First-principles data

At the LC-ωPBE-D3(BJ)/SMD//B3LYP-D4 level, H₃PO₄-assisted hydrolysis of the Si–O bond in the silicon oxynitride cluster model Si(NH₂)₂(OH)-OSiH₃ in aqueous solution (3 further explicit waters, etchant at 1 mol/L, associative path) (remark: this method missed its lab check) shows a Gibbs energy of the eighth intermediate relative to the separated reactants (adduct, 25 °C) of -27.3 kJ/mol, a Gibbs energy of the ninth transition state relative to the separated reactants (Si-O breaks, 25 °C) of -10.8 kJ/mol and a relative Gibbs energy of the post-reaction complex (25 °C, separated reactants as zero) of -56.0 kJ/mol.